DFT results

compound & space group & theory & remark & abs((N_↑ − N_↓)/(N_↑ + N_↓)) at EF [%] \\
\hline
Nb2Te3 & C2/m & r²SCAN & the magnetic order is undecided & 1 \\